First-principles data

According to rev-vdW-DF2, CH₂CNHCH₂(ads) → CH₂CNHCH(ads) + H(ads) on the Rh(111) surface has a C-H distance in the transition state (breaking bond) of 1.41 Å, a magnitude of the transition state's imaginary frequency (rigid slab) of 809 cm-1, a net Bader charge on the adsorbate in the transition state of -0.17 e and a zero-point correction to the forward barrier of -0.20 eV.
At the rev-vdW-DF2 level, the reaction cymene* → cyclo[C(CH(CH3)2)CHCHC(CH2)CHCH]* + H* on Ru(0001) (cymene: p-cymene) shows a C-H distance in the transition state (breaking bond) of 1.43 Å, a magnitude of the transition state's imaginary frequency (rigid slab) of 813 cm-1, a net Bader charge on the adsorbate in the transition state of -0.41 e and a zero-point correction to the forward barrier of -0.13 eV.
According to rev-vdW-DF2, the CH₃C(O)₂CHC(CH₃)O* + O* → CH₃C(O)₂CHC(CH₂)O* + OH* step on the (111) surface of Mo has a C-H distance in the transition state (breaking bond) of 1.43 Å, a H-O distance in the transition state (forming bond) of 1.30 Å, a magnitude of the transition state's imaginary frequency (rigid slab) of 1461 cm-1, a net Bader charge on the adsorbate in the transition state of -2.89 e and a zero-point correction to the forward barrier of -0.12 eV.